Simulation summary

Compound, Case, Functional, Remark, ¹⁹⁹Hg principal hyperfine constant A_1 (smallest in magnitude) [MHz], ¹⁹⁹Hg principal hyperfine constant A_2 (middle in magnitude) [MHz], Largest principal ¹⁹⁹Hg hyperfine interaction constant by absolute value [MHz]
zinc blende Si0.5Ge0.5, "Hg substituting for Si, an ordered alloy, charge 0, spin 1, about C3v symmetry, nucleus: Hg with 4 Ge at 2.49 to 2.59 Å, part of the defect, 2.59 Å from the atom with the most spin", HSE06, the ground state is unsure; the isotropic part lacks core polarization, -371, -371, -581